When LiOH·3H2O in #1 is calculated with r²SCAN+rVV10, the calculated least direct gap is 5.54 eV.